* a-InGaZnO<sub>4</sub> (low density, 5.24 g/cc), In atom (bonded to 4 O; 3.73 Å from the defect) at an O vacancy holding one H (charge +1; as H on metal; the missing O was bonded to 1 In and 2 Zn; nearest metals In at 1.9 Å, Zn at 2.2 Å, Zn at 2.3 Å, Zn at 3.3 Å and In at 4.1 Å): HSE06 on r2SCAN geometries (remark: such values missed their lab check, which had only other elements; a learned potential made the glass; includes a lasting rearrangement of the glass) nuclear quadrupole interaction constant C_Q(¹¹⁵In) -223 MHz
* amorphous In-Ga-Zn-O (In:Ga:Zn = 2:2:1), In atom (with a share of the trapped electrons; neighbours O at 2.13, 2.22 and 2.32 Å; nearest metal In at 2.77 Å; 4.4 Å from the defect) at interstitial H (charge -1; as a hydroxyl; nearest metals In at 2.5 Å, In at 2.7 Å, Ga at 2.8 Å, In at 2.8 Å and In at 2.9 Å): r²SCAN (remark: such values missed their lab check, which had only other elements; a learned potential made the glass; metals trap two of the electrons, and in HSE06 such forms are almost never as stable as charge +1) nuclear quadrupole interaction constant C_Q(¹¹⁵In) -326 MHz, EFG tensor asymmetry 0.45
* amorphous In-Ga mixed oxide with a molar In-to-Ga ratio of 3:1, In atom (bonded to 5 O; to 6 O without the defect; 3.59 Å from the defect) at an O vacancy holding one H (charge -1; as H on metal; the missing O was bonded to 4 In; nearest metals Ga at 1.6 Å, In at 2.2 Å, In at 2.3 Å, In at 2.6 Å and In at 3.7 Å): HSE06 on r2SCAN geometries (remark: such values missed their lab check, which had only other elements; a learned potential made the glass; it may ionize in a larger cell; metals trap two of the electrons, and in HSE06 such forms are almost never as stable as charge +1) nuclear quadrupole interaction constant C_Q(¹¹⁵In) 351 MHz
* amorphous In-Ga-Zn oxide (In:Ga:Zn = 5:1:3), In atom (bonded to 6 O at 2.15 to 2.26 Å), defect-free, quenched sample 1: HSE06 on r2SCAN geometries (remark: such values missed their lab check, which had only other elements; a learned potential made the glass) nuclear quadrupole interaction constant C_Q(¹¹⁵In) -103 MHz
* amorphous In-Ga-Zn-O (In:Ga:Zn = 4:2:3), In atom (bonded to 5 O at 2.03 to 2.21 Å), melt-quench model no. 5, without defects: r²SCAN (remark: such values missed their lab check, which had only other elements; a learned potential made the glass) nuclear quadrupole interaction constant C_Q(¹¹⁵In) -219 MHz, EFG tensor asymmetry 0.49
* amorphous In-Ga-Zn-O (In:Ga:Zn = 4:1:1), In atom (bonded to 5 O; 3.87 Å from the defect) at an O vacancy (charge +2; the missing O was bonded to 3 In and 1 Zn; nearest metals Zn at 2.1 Å, In at 2.4 Å, In at 2.7 Å, In at 2.8 Å and Ga at 3.2 Å): HSE06 on r2SCAN geometries (remark: such values missed their lab check, which had only other elements; a learned potential made the glass; includes a lasting rearrangement of the glass) nuclear quadrupole interaction constant C_Q(¹¹⁵In) 212 MHz
* amorphous In-Ga-Zn-O (In:Ga:Zn = 2:1:2), In atom (bonded to 5 O; 3.67 Å from the defect) at an O vacancy (charge +2; the missing O was bonded to 1 In, 1 Ga and 1 Zn; nearest metals Zn at 2.3 Å, Ga at 2.7 Å, In at 3.0 Å, In at 3.1 Å and Ga at 3.4 Å): r²SCAN (remark: such values missed their lab check, which had only other elements; a learned potential made the glass) nuclear quadrupole interaction constant C_Q(¹¹⁵In) 277 MHz, EFG tensor asymmetry 0.38
* amorphous In-Ga-Zn-O (In:Ga:Zn = 1:1:2), In atom (bonded to 5 O and 1 H; to 5 O without the defect; 1.97 Å from the defect) at interstitial H (charge -1; as H on metal; nearest metals Zn at 1.5 Å, In at 2.0 Å, In at 3.3 Å, Zn at 3.6 Å and In at 3.7 Å): r²SCAN (remark: such values missed their lab check, which had only other elements; a learned potential made the glass; usually not the lowest form at this charge; includes a lasting rearrangement of the glass) nuclear quadrupole interaction constant C_Q(¹¹⁵In) 277 MHz, EFG tensor asymmetry 0.17